gaseous GaMe(vinyl)⁻, singlet, anion of: methyl(vinyl)gallium; ωB97X-D3(BJ); ZPE 2.022 eV
Si [Fd-3m], ordered alloy with B on 1 of 16 Si sites, neutral Si15B cell of symmetry F-43m, in shear on (111) along [11-2], other stresses relaxed; r²SCAN; shear stress (true) at 42% applied shear strain 6.93 GPa
gaseous TaBr; PBE0-D3(BJ) (remark: spin-orbit coupling is treated only roughly; a ground state's spin is unsure); interatomic distance between the central tantalum atom and the bromine atom of the ligand 2.397 angstrom; IAO charge on the central Ta 0.29 e; net Bader charge on the Ta center 0.55 e
Y-doped wurtzite AlN with Y on 16.7% of cation sites, (0001) film, ε$_{xx}$ = ε$_{yy}$ = 0%, single SQS cell (Al$_{40}$Y$_8$N$_{48}$), lowest unconstrained switching pathway found, 48 f.u. switched; r²SCAN+rVV10; transition-state cell volume normalized per cation site 23.27 Å^3; axial ratio c/a at the transition state 1.604; calculated VBM–CBM gap (at the transition state) 3.4 eV